Computed values

SiHCH3* on Si-terminated NiSi2(111) by RPBE//rev-vdW-DF2 (remark: the same calculation in rev-vdW-DF2 missed its lab check) -> E_form (ref. CH4(g), SiH4(g), H2(g)) 0.41 eV